1. BaZnGa (P63/mmc): r2SCAN lattice constant a 4.385 Å, lattice constant c 10.33 Å
2. (100) LaAu2GaSn surface (P4/nmm), t_film = 4.5 Å: MS1 density of states within about 0.2 eV of the Fermi level 0.643 states/eV per atom
3. (100) B11 TiAu surface (P4/nmm), t_film = 5.0 Å: r2SCAN density of states within about 0.2 eV of the Fermi level 1.444 states/eV per atom
4. ZrTaNi4Si4 (Cmmm): PBEsol volume 13.0 Å³/atom
5. (010) MgSnZn2O4 surface (Cm), t_film = 8.4 Å: SG4 (remark: doubtful: it includes the strain energy of another functional's geometry) surface energy 0.53 J/m2
6. Pd5Bi2 (P-1), Pd_i (q = 0), 28 atoms per supercell: PBEsol density of states within about 0.4 eV of the Fermi level 0.514 states/eV per atom
7. (100) Au4Cu surface (I4/m), t_film = 9.6 Å: r2SCAN work function 4.94 eV
8. (100) BaZnO2 surface (Pna21), t_film = 6.3 Å: LDA electron affinity 1.61 eV
9. RuIrNi2Al4 (R-3m): PBEsol density of states within about 0.2 eV of the Fermi level 0.529 states/eV per atom, elastic constant C11 318.9 GPa, elastic constant C12 161.9 GPa, elastic constant C13 118.4 GPa, elastic constant C33 361.3 GPa, elastic constant C44 37.29 GPa
10. ordered InSe0.5S0.5 (P2/m): PET-OMAD-S (machine-learned potential) formation energy -0.50 eV/atom
11. Zr3Ru2Si4 (C2/m): PBEsol bulk modulus 172 GPa
12. Y2Cu2O5 (C2/m): r2SCAN shortest distance between two atoms 1.872 Å